Calculated properties

MoO2Cl2 adsorbed on Mo(110) precovered with 5.3 Cl per nm², 1.12 nm² cell
functional: RPBE//rev-vdW-DF2
remark: the same calculation in rev-vdW-DF2 missed its lab check on clean surfaces; the layer rearranges into a higher form than its reference, and a lower one may exist; an adsorbed state may be short-lived; it may split as it lands
ΔE_ads (negative for stable adsorption): -1.36 eV
ΔΔE_ads vs. clean surface (positive = weaker binding): 1.52 eV

hafnium oxide (space group Pca21), point defect As_i
functional: G0W0 from r²SCAN + r²SCAN relaxation energies
remark: a lower state may be missing; the host's gap may be too narrow; not converged with the cell's size; not checked against measurements
(+/-) thermodynamic transition level above the valence band edge: 3.84 eV

gas-phase ion-pair formation e⁻ + SiF4(thf) → SiF4⁻ + THF⁺ + e⁻, thf: tetrahydrofuran
functional: r²SCAN-D4//ωB97X-D3(BJ)
remark: not checked against measurements
thermodynamic threshold energy at 0 K: 9.40 eV

β-silicon nitride, point defect Ti_i, charge +2, spin 1, about S6 symmetry, nucleus: Si with 4 N at 1.72 to 1.75 Å, 4.54 Å from the atom with the most spin, mean of 6 alike
functional: HSE06
remark: the isotropic part lacks core polarization
²⁹Si Fermi contact term: -0.33 MHz
anisotropic HF interaction constant b for ²⁹Si (defined by A∥ = a + 2b): -0.14 MHz

Hf0.5Zr0.5O2 in the tetragonal P42/nmc structure with Sr replacing 3.12% of the cations, charge-balanced by vacancies on 1.56% of the O sites, film constrained in plane to the (111) net of the polar phase, biaxially strained by +1%, own lowest-energy orientation, alloy modeled by one Zr16Hf15SrO63 SQS
functional: r²SCAN+rVV10
remark: not checked against measurements; the tetragonal cell is distorted, and is tetragonal only on average
short lattice constant of the pseudocubic cell: 5.092 Å
intermediate pseudocubic lattice parameter: 5.093 Å
length of the longest pseudocubic cell edge: 5.205 Å

SiH2(NHtBu)2 adsorbed on bare Co(0001), coverage 0.68 per nm², reacted: split into SiC8H21N2 (on Co) and H (on Co), 1 Si-H bond opened
functional: rev-vdW-DF2
remark: the same calculation in r2SCAN+rVV10 missed its lab check; other products may be lower
energy change on reactive adsorption of the gas-phase molecule (negative if exothermic): -2.85 eV

insertion channel of the gas-phase SiH2 + CrO2Cl2 reaction leading to CrO2(SiH2Cl)Cl
functional: PW6B95-D3(BJ)//ωB97X-D3(BJ)
remark: the same calculation in ωB97M-V missed its lab check on transition metals' reaction enthalpies; a species has a lower, rearranged form
heat of reaction ΔH at 298 K: -283.6 kJ/mol

interstitial molecular N2 in amorphous In-Ga-Zn-O with In:Ga:Zn of 5:1:3, charge 0, as an N2 molecule, with N bonded to no metal, and N bonded to Zn at 2.48 Å
functional: r2SCAN
remark: a learned potential made the glass
bond length d(N-N): 1.094 Å
highest harmonic LVM wavenumber of the defect in a rigid host: 2383 cm-1
average Bader effective charge of the N in question: -0.04 e

MnP-type nickel monosilicide (space group Pnma), point defect Fe_Ni
functional: PBEsol
remark: not checked against measurements
ΔE^f (hydrostatic, ΔV/V_0 = -1.5%): -4 meV
ΔE^f (hydrostatic, ΔV/V_0 = +1.5%): 4 meV
change in defect formation energy at -2% biaxial strain in the (001) plane: -125 meV
change in defect formation energy at +2% biaxial strain in the (001) plane: 92 meV
formation energy relative to the unstrained crystal at -1% strain under [100] uniaxial stress: 2 meV
formation energy relative to the unstrained crystal at +1% strain under [100] uniaxial stress: -3 meV

one Au adatom on O/TiN(111) (θ_O = 1 ML, O on the sites of the next N layer)
functional: rev-vdW-DF2
remark: the same calculation in r2SCAN+rVV10 missed its lab check on barriers; the adatom is metastable, as it's lower once it enters or rearranges the surface; an idealized termination
E_a for hopping along the fast-diffusion direction: 0.134 eV

bare (0001) surface of α-Al2O3, Cl atom (bonded to Ti, and to Al of the surface; Cl-Ti 2.66 Å, Cl-surface Al 2.21 Å; one of 2 alike) of intact adsorbed TiCl4, coverage = 0.73/nm2
functional: HSE06 ΔSCF on r²SCAN+rVV10 geometries
remark: not checked against measurements; partly dissociated, with a bond stretched by over 18%
Cl 2p3/2 CLS vs. Ti-bonded Cl in gas-phase TiCl4: -1.86 eV

ruthenium, Vac_Ru–In_Ru center, at the energy minimum of the migration path
functional: r2SCAN
remark: a rival form or path lies close; the same calculation in PBEsol missed its lab check
lowest principal value of the force dipole tensor (positive when it dilates the crystal): 1.7 eV
P_2, elastic dipole tensor eigenvalue with P_1 ≤ P_2 ≤ P_3 (positive for expansion): 1.9 eV
elastic dipole tensor, max. principal value (> 0 for expansion): 7.3 eV

P–Sr pair (neutral atoms, isolated), pair potential normalized to the Coulomb repulsion of the bare nuclei, lowest electronic state obtained
functional: scalar-relativistic r²SCAN
remark: not checked against measurements
φ(r = 1.8 Å): 0.000824
φ(r = 2 Å): 0.000156
φ(r = 2.2 Å): -0.000209
φ(r = 2.4 Å): -0.000395

SiH3Cl adsorbed on Si-terminated HfSi(210) (axes b < c < a)
functional: rev-vdW-DF2
change in zero-point vibrational energy (ZPVE) upon adsorption: 0 eV
adsorbate net charge from Bader charge analysis: -0.81 e
adsorption-induced work function change at a coverage of one adsorbate per 1.07 nm²: 0.18 eV
top harmonic vibrational frequency of the adsorbed species: 2153 cm-1

an isolated pair of neutral Ni and Pt atoms, lowest electronic state found, relative to the separate atoms
functional: scalar-relativistic MP2
remark: not checked against measurements; lacks spin-orbit coupling, which matters here
interatomic potential energy U(r) at r = 1 Å: 153.3 eV
interatomic potential energy U(r) at r = 1.1 Å: 92.81 eV
interatomic potential energy U(r) at r = 1.2 Å: 56.01 eV
interatomic potential energy U(r) at r = 1.3 Å: 33.35 eV
interatomic potential energy U(r) at r = 1.4 Å: 19.21 eV
interatomic potential energy U(r) at r = 1.6 Å: 6.251 eV

gaseous In(NCO), name: (isocyanato)indium
functional: r²SCAN-D4//ωB97X-D3(BJ)
remark: not checked against measurements
vertical ionisation energy (VIE): 9.37 eV
adiabatic ionization energy: 9.35 eV
vertical EA: 0.62 eV
AEA: 0.71 eV
VDE (anion): 0.81 eV

Re(0001) with 1.0 F per nm² on its terrace, etch step *ReF3 + *F → ReF4(g) (the Re is an adatom, and takes F from the terrace), 1.05 nm² cell
functional: r²SCAN+rVV10
remark: not checked against measurements
reaction energy excluding product desorption: 0.51 eV
ΔE_rxn with the product adsorbed in its lowest-energy form found: 0.43 eV

4H-SiC(0001) surface with one OH group bonded to each topmost Si, reaction O-H* + RuO4 → O-RuO3(OH)*, 0.98 nm² of surface per supercell
functional: HSE06-D3(BJ)//r²SCAN+rVV10 with a ωB97M-V cluster correction
remark: r2SCAN+rVV10 missed its lab check on barriers; a higher saddle may lie on the way; on the hexagonally stacked one of this polytype's two terraces; the path was followed in a higher electronic state
energy of the transition state with respect to the separated reactants: 1.38 eV

α-cristobalite SiO2(101) with 4.9 Q3 silanols (single Si-OH) per nm², reaction OH* + aniline → NHPh* + H2O (surface group's replacement), slab model with a 1.63 nm² lateral cell
functional: ωB97M-V//r²SCAN+rVV10 with a CCSD(T) cluster correction
remark: not checked against measurements
reactant adsorption energy (negative if bound): -0.82 eV
reaction energy from separated reactants to separated products: 0.18 eV
energy of reaction from isolated reactants to adsorbed products, before any product desorbs: -0.07 eV
desorption energy of the gas-phase product: 0.25 eV

silver, Ag vacancy (Vac_Ag) diffusion, path: a nearest-neighbour hop
functional: RPBE
remark: the same calculation in PBEsol missed its lab check
activation volume for migration (positive when the barrier increases with pressure): 3.7 Å^3
dE_m/dε for in-plane biaxial strain, (111) plane (ε > 0 in tension, min. over orientations): -24 meV/%
maximum ∂E_m/∂ε_biax over orientations, (111) plane, tensile strain positive: -16 meV/%
lower limit over orientations of the slope of hopping barrier versus tensile strain, uniaxial loading along [100]: -42 meV/%
largest (most positive) strain coefficient of the migration energy among orientations, under uniaxial tension along [100]: 17 meV/%

the Co adatom on Si-terminated fluorite CoSi2(311), ideal cut, lowest-energy termination
functional: PBEsol + transition-state theory with r²SCAN vibrations
remark: the same calculation in r2SCAN missed its lab check on pure metals' adatoms; its lowest form is Si vacancy plus Si adatom plus Co adatom; the vibrations may not be converged with the k-points; the vibrations' electronic state is unsure; this ideal face wouldn't be stable in equilibrium
log₁₀(D_∥ / cm² s⁻¹) of the defect at 300 °C, parallel to [0-11]: -15.3
log10 of the surface-layer thickness–diffusivity product for mass transport (δD, cm^3 s^-1), 100 °C, along [0-11], at exact stoichiometry: -39.5
log10 of the surface-layer thickness–diffusivity product for mass transport (δD, cm^3 s^-1), 300 °C, along [0-11], at exact stoichiometry: -29.7
log10 of the surface-layer thickness–diffusivity product for mass transport (δD, cm^3 s^-1), 400 °C, along [0-11], at exact stoichiometry: -26.9

hexafluoroacetylacetone (enol) adsorbed on bare C54-TiSi2(001), molecular adsorption, coverage 0.64 nm⁻²
functional: r²SCAN+rVV10
remark: the thin slab distorts; the surface is metastable, as it has a lower form
energy cost of deforming the surface to its adsorbed geometry: 0.36 eV
distortion energy of the adsorbate, E_dist,ads: 4.21 eV
interaction energy of the deformed adsorbate and surface: -7.92 eV
E_ads,nl (nonlocal dispersion part of the adsorption energy): -0.59 eV

an O vacancy near the interface of nitrided SiO2 on Si(001), 0.2 Å into the amorphous SiO2 from interface 1, total charge 0, reaction: Si-Si + H2 → Si-H + H-Si
functional: HISS
remark: one path at one site in one model; an end point may not be fully relaxed; more than one step, with one saddle converged; not checked against measurements
activation energy for the reverse reaction, E_a,r: 2.14 eV

niobium (space group Im-3m), vacancy-mediated jump of one Ga solute atom into an adjacent vacant Nb site, jump vector (0.5, 0.5, 0.5) in fractional coordinates, jump length 2.86 Å
functional: r²SCAN + a wind-force scattering model
remark: this method missed its lab check; its sign is often wrong in transition metals
electromigration wind-force coefficient K, Z*_wind × ρ, with j parallel to the jump vector (negative = force in the direction of electron flow): 61 uOhm cm

Si–O bond cleavage in Si(OH)3-OSi(OSiH3)3 (a cluster model of SiO2) by HF in aqueous solution, 3 additional explicit water molecules, 1 M etchant, associative mechanism
functional: PBE0-D3(BJ)/SMD//B3LYP-D4
remark: this method missed its lab check; the change with temperature is unreliable
log10 k (Eyring, per bond, k in s⁻¹, 80 °C, 1 M etchant): 1.9

the aqueous cleavage of the Ge-Ge bond of GeH2(GeH3)-GeH3 (a cluster model of germanium) by HF2⁻, 3 further explicit waters, etchant at 1 mol/L, direct path with no adduct
functional: DLPNO-CCSD(T)/CBS//B3LYP-D4 plus ωB97M-V/SMD solvation
remark: this method missed its lab check; the change with temperature is unreliable; a lower path may exist; ωB97M-V's barriers for Ge and SiGe are far above those from measured etch rates
log10 k (Eyring, per bond, k in s⁻¹, 80 °C, 1 M etchant): -11.6

gaseous trimethylborane (BMe3), C atom (bonded to 3 H and B; one of 3 alike), isolated-molecule calculation
functional: HSE06 ΔSCF on r²SCAN+rVV10 geometries
C 1s ionization potential (IP, relative to vacuum, aligned to one experimental line): 289.91 eV
C 1s chemical shift referenced to the carbon atom bonded to 4 H in the free CH4 molecule: -0.93 eV

Mo native oxide, modeled as a-MoO3 with 4.1 OH/nm², inhibitor layer of trimethoxy(propyl)silane (bound by Si(nPr)(OMe)3 → SiC5H13O2* + CH3O*), 1.46 nm² of surface per supercell
functional: rev-vdW-DF2//r²SCAN+rVV10
remark: r2SCAN+rVV10 missed its lab check on layers' densities and losses; one patch of a glass that a learned potential made; the reference surface relaxed to a lower form
differential adsorption reaction energy per molecule, 0 → 0.7 molecules/nm² (negative = exothermic): -0.92 eV

gaseous AlH3(OMe2), name: (dimethyl ether)trihydridoaluminium
functional: ωB97M-V//ωB97X-D3(BJ)
remark: the ion is at best metastable
Al 3p character of the added electron's orbital in the dissociated anion: 81 %
Al 3s character of the added electron's orbital in the dissociated anion: 10 %
H 1s character of the added electron's orbital in the dissociated anion: 6 %
rms radius of the added electron's orbital after fragmentation of the anion: 2.3 Å

InGaZnO4 with an amorphous structure, O atom (bonded to 1 In and 2 Ga; 2.32 Å from the defect) at interstitial H (charge +1; as a hydroxyl; nearest metals Zn at 2.5 Å, Ga at 2.5 Å, In at 2.6 Å, In at 3.4 Å and In at 3.4 Å)
functional: LAK on r²SCAN geometries
remark: such values missed their lab check; a learned potential made the glass
C_Q (e²qQ/h) of ¹⁷O: 6.21 MHz

amorphous In-Ga-Zn oxide (In:Ga:Zn = 2:1:1), O vacancy (charge +1; the missing O was bonded to 2 In and 1 Ga; nearest metals In at 2.0 Å, In at 2.1 Å, Ga at 2.8 Å, Zn at 3.7 Å and Ga at 3.8 Å)
functional: HSE06 on r²SCAN geometries
remark: not checked against measurements; a learned potential made the glass; this form is never the stable one in HSE06
square root of the second central moment of the full EPR spectrum due to In, Ga and H hyperfine interactions: 443.2 mT
root-mean-square width of the entire electron spin resonance spectrum arising from indium, gallium and hydrogen hyperfine interactions (neglecting the nucleus that broadens it most): 54.5 mT
unpaired-spin participation ratio relative to the cell size (about 170 atoms): 0.029

dangling bond of Ge3≡Ge• type near the Ge(001)/GeO2 interface, distance from interface 1 into the Ge: 0.8 Å
functional: r2SCAN
remark: one site in one model; shallow levels aren't counted
stable charge q for E_V ≤ E_F ≤ E_C of Ge: -1 e